{"formula": "Br4 Cd1 Hg1", "sg": "C2/m, no. 12", "xc": "PBE+D3(BJ)", "density ρ [g/cm³]": 5.928, "avg. NN distance rNN [Å]": 2.808, "unit cell dimension a [Å]": 12.77, "b-axis length [Å]": 4.034, "lattice constant c [Å]": 6.997, "conventional unit-cell parameter β [°]": 100.4}
{"formula": "C2 Ge1 O6", "sg": "C222, no. 21", "xc": "PBEsol", "density ρ [g/cm³]": 3.389, "avg. NN distance rNN [Å]": 1.421, "unit cell dimension a [Å]": 4.454, "b-axis length [Å]": 8.234, "lattice constant c [Å]": 5.148, "average distance from the C site to its 4 nearest neighbors [Å]": 1.391}
{"formula": "LiInW2O8", "sg": "P2", "xc": "PBEsol", "density ρ [g/cm³]": 7.364, "avg. NN distance rNN [Å]": 1.889, "unit cell dimension a [Å]": 4.817, "b-axis length [Å]": 5.813, "lattice constant c [Å]": 4.973, "conventional unit-cell parameter β [°]": 90.86, "experimental value": "LiInW2O8 (C2/c): density 7.31 g/cm³ (single crystal)"}
{"formula": "In1 Ir4 Li1 O8", "sg": "F-43m, no. 216", "case": "-1% biaxial strain parallel to (001)", "xc": "PBE", "density ρ [g/cm³]": 9.661, "avg. NN distance rNN [Å]": 2.093, "shortest Li–X distance (X in the first shell) [Å]": 2.160, "largest Li–ligand distance in the first coordination shell [Å]": 2.160, "strain along the (001) plane normal [%]": 1.192}
{"formula": "InSe", "sg": "P63/mmc", "xc": "r²SCAN", "density ρ [g/cm³]": 6.329, "avg. NN distance rNN [Å]": 2.947, "unit cell dimension a [Å]": 4.022, "lattice constant c [Å]": 7.258, "average distance from the Se site to its 6 nearest neighbors [Å]": 2.947, "experimental value": "InSe (phase not stated): density 5.55 g/cm³"}
{"formula": "Ag2 Cu1 Sn1", "sg": "P-6m2, no. 187", "xc": "PBE", "density ρ [g/cm³]": 8.755, "avg. NN distance rNN [Å]": 2.794, "unit cell dimension a [Å]": 3.063, "lattice constant c [Å]": 9.289, "average distance from the Cu site to its 12 nearest neighbors [Å]": 2.884}
{"formula": "body-centered cubic vanadium metal", "xc": "PBEsol", "density ρ [g/cm³]": 6.525, "avg. NN distance rNN [Å]": 2.563, "unit cell dimension a [Å]": 2.960, "average distance from the V site to its 8 nearest neighbors [Å]": 2.563, "experimental value": "density 6110 kg/m³, or 6.11 g/cm³ (cubic, 298 K), a = 3.03 Å (bcc)"}
{"formula": "c-boron monophosphide", "case": "-3% biaxial strain parallel to (001)", "xc": "PBEsol", "density ρ [g/cm³]": 3.148, "avg. NN distance rNN [Å]": 1.928, "shortest B–X distance (X in the first shell) [Å]": 1.928, "largest B–ligand distance in the first coordination shell [Å]": 1.928, "strain along the (001) plane normal [%]": 1.397, "experimental value": "unstrained BP (cubic, F-43m): density 2.9 g/cm³ (298 K)"}
{"formula": "Pt5Ge2Si3", "sg": "P4/mmm", "xc": "PBEsol", "density ρ [g/cm³]": 13.38, "avg. NN distance rNN [Å]": 2.600, "unit cell dimension a [Å]": 3.027, "lattice constant c [Å]": 16.31, "average distance from the Pt site to its first coordination shell [Å]": 2.822}
{"formula": "Al1 In1 N1 Sb1", "sg": "P3m1, no. 156", "xc": "PBEsol", "density ρ [g/cm³]": 5.394, "avg. NN distance rNN [Å]": 2.157, "unit cell dimension a [Å]": 3.877, "lattice constant c [Å]": 6.566, "average distance from the N site to its 4 nearest neighbors [Å]": 2.194}
{"formula": "As1 N1 Sc2", "sg": "Cm, no. 8", "xc": "PBEsol", "density ρ [g/cm³]": 3.926, "avg. NN distance rNN [Å]": 2.211, "unit cell dimension a [Å]": 7.069, "b-axis length [Å]": 11.87, "lattice constant c [Å]": 5.411, "conventional unit-cell parameter β [°]": 90.00}
{"formula": "InAlGaAs3", "sg": "Cm", "xc": "PBE", "density ρ [g/cm³]": 4.730, "avg. NN distance rNN [Å]": 2.513, "unit cell dimension a [Å]": 15.42, "b-axis length [Å]": 4.153, "lattice constant c [Å]": 9.945, "conventional unit-cell parameter β [°]": 105.8}
{"formula": "Al1 In2 N6 Sc3", "sg": "P31m, no. 157", "xc": "PBEsol", "density ρ [g/cm³]": 4.788, "avg. NN distance rNN [Å]": 2.017, "unit cell dimension a [Å]": 6.015, "lattice constant c [Å]": 5.264, "average distance from the Sc site to its 4 nearest neighbors [Å]": 2.083}
{"formula": "rock-salt scandium(III) nitride", "case": "+3.6% biaxial strain parallel to (001)", "xc": "PBE", "density ρ [g/cm³]": 4.060, "avg. NN distance rNN [Å]": 2.213, "shortest Sc–X distance (X in the first shell) [Å]": 2.213, "largest Sc–ligand distance in the first coordination shell [Å]": 2.334, "strain along the (001) plane normal [%]": -1.757, "experimental value": "unstrained ScN (cubic, Fm-3m): density 4.21 g/cm³ (theoretical density)"}
{"formula": "C5 Ge1 Sn4", "sg": "R3m, no. 160", "xc": "rev-vdW-DF2", "density ρ [g/cm³]": 6.491, "avg. NN distance rNN [Å]": 2.120, "unit cell dimension a [Å]": 2.876, "lattice constant c [Å]": 65.10, "average distance from the Sn site to its first coordination shell [Å]": 2.904}
{"formula": "Hg1 Tm1", "sg": "Pm-3m, no. 221", "xc": "LDA", "density ρ [g/cm³]": 13.00, "avg. NN distance rNN [Å]": 3.130, "unit cell dimension a [Å]": 3.614, "average distance from the Hg site to its 8 nearest neighbors [Å]": 3.130, "experimental value": "a = 3.632 Å (CsCl type, 298 K)"}
{"formula": "O6 Sr2 Ti1 Zr1", "sg": "Pmm2, no. 25", "xc": "PBE", "density ρ [g/cm³]": 4.998, "avg. NN distance rNN [Å]": 2.094, "unit cell dimension a [Å]": 4.060, "b-axis length [Å]": 8.034, "lattice constant c [Å]": 4.180, "average distance from the Sr site to its 12 nearest neighbors [Å]": 2.900}
{"formula": "Nb1 O4 W1", "sg": "Pmmm, no. 47", "xc": "PBE", "density ρ [g/cm³]": 8.100, "avg. NN distance rNN [Å]": 2.008, "unit cell dimension a [Å]": 2.802, "b-axis length [Å]": 7.051, "lattice constant c [Å]": 7.071, "average distance from the Nb site to its 6 nearest neighbors [Å]": 2.060}
{"formula": "Al1 In1 Sb2", "sg": "R3m, no. 160", "xc": "LDA", "density ρ [g/cm³]": 5.220, "avg. NN distance rNN [Å]": 2.673}
{"formula": "N1 S1 Ta1", "sg": "C2/m, no. 12", "xc": "r²SCAN", "density ρ [g/cm³]": 6.436, "avg. NN distance rNN [Å]": 2.062, "unit cell dimension a [Å]": 12.82, "b-axis length [Å]": 3.861, "lattice constant c [Å]": 9.486, "conventional unit-cell parameter β [°]": 93.85}
{"formula": "Ag1 B2 H8 K1", "sg": "P3m1, no. 156", "xc": "PBEsol", "density ρ [g/cm³]": 1.908, "avg. NN distance rNN [Å]": 1.393, "unit cell dimension a [Å]": 4.430, "lattice constant c [Å]": 9.046, "average distance from the K site to its 7 nearest neighbors [Å]": 2.494}
{"formula": "magnesium titanium trioxide", "sg": "R-3c, no. 167", "xc": "PBEsol", "density ρ [g/cm³]": 3.920, "avg. NN distance rNN [Å]": 1.956, "unit cell dimension a [Å]": 5.174, "lattice constant c [Å]": 13.18, "average distance from the Mg site to its 3 nearest neighbors [Å]": 1.982, "experimental value": "MgTiO3 (geikielite, rhombohedral, R-3): density 3.896 g/cm³ (X-ray)"}
{"formula": "δ-niobium(III) nitride", "xc": "PBE", "density ρ [g/cm³]": 8.215, "avg. NN distance rNN [Å]": 2.211, "unit cell dimension a [Å]": 4.422, "average distance from the Nb site to its 6 nearest neighbors [Å]": 2.211, "experimental value": "density 8.4 g/cm³ (NaCl type), a = 4.388 Å (δ, NaCl type, N-deficient, NbN0.88-NbN0.98)"}
{"formula": "Al4Sb3As", "sg": "Amm2", "xc": "PBE", "density ρ [g/cm³]": 3.990, "avg. NN distance rNN [Å]": 2.599, "unit cell dimension a [Å]": 4.322, "b-axis length [Å]": 8.644, "lattice constant c [Å]": 12.21, "average distance from the Sb site to its 4 nearest neighbors [Å]": 2.677}
{"formula": "TiWO5", "sg": "Amm2", "xc": "PBEsol", "density ρ [g/cm³]": 5.744, "avg. NN distance rNN [Å]": 1.877, "unit cell dimension a [Å]": 3.753, "b-axis length [Å]": 3.790, "lattice constant c [Å]": 12.67, "average distance from the Ti site to its 5 nearest neighbors [Å]": 1.932}
{"formula": "titanium disulphide", "sg": "P-3m1, no. 164", "xc": "PBE+D3(BJ)", "density ρ [g/cm³]": 3.458, "avg. NN distance rNN [Å]": 2.408, "unit cell dimension a [Å]": 3.356, "lattice constant c [Å]": 5.512, "closest interatomic contact involving titanium [Å]": 2.408, "experimental value": "density 3.27 g/cm³ (C6), a = 3.412, c = 5.695 Å"}
{"formula": "Al1 In1 Se3", "sg": "R-3, no. 148", "xc": "PBEsol", "density ρ [g/cm³]": 5.525, "avg. NN distance rNN [Å]": 2.565, "unit cell dimension a [Å]": 6.624, "lattice constant c [Å]": 17.97, "average distance from the Se site to its 4 nearest neighbors [Å]": 2.661}
{"formula": "Au1 Br6 Cs2 In1", "sg": "Fm-3m, no. 225", "xc": "PBE", "density ρ [g/cm³]": 5.012, "avg. NN distance rNN [Å]": 3.016, "unit cell dimension a [Å]": 11.19}
{"formula": "Br1 Cl2 Sb3 Zn6", "sg": "P31m, no. 157", "xc": "PBE+D3(BJ)", "density ρ [g/cm³]": 4.554, "avg. NN distance rNN [Å]": 2.591, "unit cell dimension a [Å]": 7.602, "lattice constant c [Å]": 6.618, "average distance from the Sb site to its 4 nearest neighbors [Å]": 2.555}
{"formula": "C1 Hg1 S1 Si1", "sg": "P3m1, no. 156", "xc": "PBEsol", "density ρ [g/cm³]": 7.227, "avg. NN distance rNN [Å]": 2.070, "unit cell dimension a [Å]": 3.329, "lattice constant c [Å]": 6.530, "average distance from the Hg site to its first coordination shell [Å]": 2.177}
{"formula": "Ir1 Mo1 Ni5 W1", "sg": "Amm2, no. 38", "xc": "r²SCAN", "density ρ [g/cm³]": 13.02, "avg. NN distance rNN [Å]": 2.518, "unit cell dimension a [Å]": 4.262, "b-axis length [Å]": 5.153, "lattice constant c [Å]": 8.892, "average distance from the Ni site to its 12 nearest neighbors [Å]": 2.582}
{"formula": "Zn2SnSiO6", "sg": "R3", "xc": "r²SCAN", "density ρ [g/cm³]": 6.121, "avg. NN distance rNN [Å]": 1.869, "unit cell dimension a [Å]": 5.061, "lattice constant c [Å]": 13.71, "average distance from the Zn site to its 6 nearest neighbors [Å]": 2.159}